We ran SCAN on Pb replacing Al in fluorite-type PtAl2 (1/16 substitution) and found that its N(E) within ~0.4 eV of EF is 0.371 states/eV per atom.

When a substitutional Ag atom in face-centered cubic Co (1/27 substitution) is calculated with GGA-PBE, the N(E) within ~0.4 eV of EF is 1.064 states/eV per atom, the DOS spin polarization near EF is -70.21 %, the total spin magnetic moment of the cell is 43.42 μB and the largest atomic spin magnetic moment is 1.780 μB.

We ran GGA-PBE on Sb replacing Ge in Pd4Al3Ge [R3, rhombohedral] (1/4 substitution) (remark: doubtful) and found that its N(E) within ~0.4 eV of EF is 0.268 states/eV per atom.

When Hf2ZrMoPb2 [C2/m, monoclinic] is calculated with r²SCAN, the N(E) within ~0.4 eV of EF is 0.554 states/eV per atom.

When Nb replacing Hf in rock-salt HfC (doped with 25% niobium) is calculated with GGA-PBEsol (remark: doubtful), the N(E) within ~0.4 eV of EF is 0.217 states/eV per atom.

We ran PBE+D3(BJ) on a neutral S-site vacancy (next to 3 Mo) in TiMoS4 [P-6m2, hexagonal] (24-atom supercell) and found that its N(E) within ~0.4 eV of EF is 0.322 states/eV per atom.

We ran GGA-PBEsol on ScNbSi4 [I4/mmm] and found that its N(E) within ~0.4 eV of EF is 0.530 states/eV per atom.

When W substituting for Mo in HfMoSi2C4 [P3m1] (1 in 4) is calculated with GGA-PBE, the N(E) within ~0.4 eV of EF is 0.267 states/eV per atom.

When TaIn [Pm-3m, cubic] is calculated with PW91, the N(E) within ~0.4 eV of EF is 1.028 states/eV per atom and the ΔE_mix vs. Im-3m Ta and Im-3m In is 509.7 meV/atom.

We ran GGA-PBEsol on Sb replacing P (site 2 of 2) in Ti2P [P31m, trigonal] (1/9 substitution) (remark: doubtful: the average over energy may be far from the value at the Fermi level itself, and can even change the other way) and found that its N(E) within ~0.4 eV of EF is 0.763 states/eV per atom.

We ran GGA-PBEsol on a neutral interstitial H atom in η-Zr4Pd2O (28-atom supercell) and found that its N(E) within ~0.4 eV of EF is 0.941 states/eV per atom.

We ran rev-vdW-DF2 on a neutral N interstitial in WMoCuAl5 [Cmmm] (under +1.5% of biaxial strain in the (110) plane (on the ordered crystal's own axes), 32-atom cell) and found that its N(E) within ~0.4 eV of EF is 0.221 states/eV per atom.

When LiCo3Fe3Ge4 [R3m] is calculated with GGA-PBE, the N(E) within ~0.4 eV of EF is 0.846 states/eV per atom, the DOS spin polarization near EF is -36.64 % and the largest atomic spin magnetic moment is 1.896 μB.

We ran GGA-PBEsol on Si replacing Ga (2-fold site) in PdGa5 [I4/mcm, tetragonal] (1/20 substitution) and found that its N(E) within ~0.4 eV of EF is 0.248 states/eV per atom.

We ran GGA-PBE on S replacing P in Cu3Zn3P4 [P-43m, cubic] (doped with 12.5% sulfur) and found that its N(E) within ~0.4 eV of EF is 0.367 states/eV per atom.

We ran GGA-PBEsol on a neutral S-site vacancy (6-fold site) in a sheet of LiTa2S4 (28-atom supercell) and found that its N(E) within ~0.4 eV of EF is 0.383 states/eV per atom.